Computed values

Formula & System & Method & Remark & Core-level Ir 4f7/2 binding energy (from the Fermi level, calibrated to one measured line) [eV] & Core-level Ir 4f7/2 binding-energy shift (relative to the substrate's own line) [eV] \\
\hline
adsorbate-free Ir(111) & surface Ir atom (bonded to 9 Ir, and to O of the adsorbate; level with the adsorbate-free surface's top heavy atom; one of 3 alike) beside intact adsorbed Ir(acac)3, at a coverage of 0.63/nm² & RPBE ΔSCF on r²SCAN+rVV10 geometries & its lab check passed, but had no case like this & 60.72 & -0.09 \\